First-principles data

compound	space group	system	theory	remark	result
zinc-blende GaAs	-	Pd_Ga, charge -1, spin 1, about C3v symmetry, nucleus: As with 4 Ga at 2.45 to 2.47 Å, 6.18 Å from the atom with the most spin, mean of 6 alike	r2SCAN on HSE06 geometries	the ground state is unsure; sensitive to the k-mesh; rough, as it's sensitive to the k-mesh	quadrupole coupling constant e²qQ/h of ⁷⁵As -7.76 MHz
amorphous Ga-Zn oxide (Ga:Zn = 1:1)	-	Ga atom (bonded to 4 O; 3.80 Å from the defect) at an O vacancy with one H 3.9 Å away (charge -1; as H on metal; the missing O was bonded to 3 Ga; the metals nearest to the vacant site are Ga at 1.3 Å, Ga at 1.5 Å, Zn at 1.8 Å, Zn at 3.2 Å and Zn at 3.3 Å)	HSE06 on r2SCAN geometries	such values missed their lab check; a learned potential made the glass; metals trap two of the electrons	⁷¹Ga C_Q 19.2 MHz
clean InP(110) slab	-	gain peak (mostly the umbrella of CH3 bonded to Si; the higher in wavenumber of 2 such) in the infrared difference spectrum (after less before, reacting groups only, field normal to the surface, 20 cm-1 line width) of the step SiMe3(NMe2) → SiMe3* + NMe2*, 1.5 nm² surface cell	r2SCAN+rVV10	not checked against measurements; the product may have lower forms	increase in I_IR per cell, reported as one line of the same peak amplitude 7.2 km/mol
(0001) face of ruthenium with 25% of its hcp hollows filled by oxygen in a 2×2 superstructure	-	C atom (bonded to 3 H and O) of intact adsorbed Hf(MeCp)2Me(OMe), θ = 0.57 nm⁻²	r2SCAN ΔSCF on r2SCAN+rVV10 geometries	not checked against measurements; at best metastable, as a reacted form is lower	core-level C 1s binding-energy shift (relative to C bonded to 3 H and O in gaseous Hf(MeCp)2Me(OMe), after adding the adsorbate-free surface's work function) -0.97 eV; initial-state part of the C 1s shift (relative to C bonded to 3 H and O in gaseous Hf(MeCp)2Me(OMe), after adding the adsorbate-free surface's work function) 1.10 eV; final-state (screening) part of the C 1s shift (relative to C bonded to 3 H and O in gaseous Hf(MeCp)2Me(OMe), after adding the adsorbate-free surface's work function) -2.07 eV
low-density non-crystalline InGaZnO4 (mass density 4.75 g/cm³)	-	O atom (neighbours Zn at 2.01 Å (which has 4 O), Zn at 2.02 Å (4 O), In at 2.09 Å (6 O), In at 2.57 Å (6 O)), sample 7, generated by quenching, no defect introduced, smeared by 1 eV, energy axis anchored to the peak position measured for ZnO	r2SCAN with half a core hole	such values missed their lab check; a learned potential made the glass	E_onset (O K-edge, σ = 0.25 Mb) 531.27 eV; spectral centroid E_c of the oxygen K-edge absorption in the range 528 to 548 eV 538.21 eV; energy of the 1st of 3 peaks in the oxygen K-edge X-ray absorption spectrum 535.2 eV; absorption peak position E_peak at the O K edge (peak 2 of 3) 537.0 eV; photon energy at the 3rd of 3 O K-edge absorption maxima 541.3 eV
the reaction HCOOH* → HCO* + OH* on Rh(111) precovered with 1.9 acac per nm²	-	1.57 nm² cell, acac: acetylacetonate	r2SCAN+rVV10//rev-vdW-DF2	the same calculation in rev-vdW-DF2 missed its lab check on clean surfaces' barriers; any barrier to entering the layer is left out; the slab's lower magnetic state isn't used	apparent activation energy relative to the gas-phase reactant -0.67 eV
NbC	Fm-3m	vacancy-mediated Ag diffusion, replacing niobium, with a niobium-site vacancy as its partner	r2SCAN meta-GGA	not checked against measurements; the host rearranges differently round the pair and the lone vacancy	solute–vacancy binding energy (positive = attractive) 0.03 eV
saddle point for the gas-phase Sn(CH3O)2(CH3)2 + CH3OH → Sn(CH3O)3(CH3) + CH4 protonolysis reaction	-	singlet PES	ωB97X-D3(BJ)	-	Sn-C distance (breaking bond) 2.42 angstrom; Mayer bond index of the breaking Sn···C bond 0.62; H-O distance (breaking bond) 1.18 angstrom; Mayer bond index of the breaking H···O bond 0.47; forming Sn–O bond length 2.14 angstrom; BO_Mayer(Sn–O) of the forming bond 0.47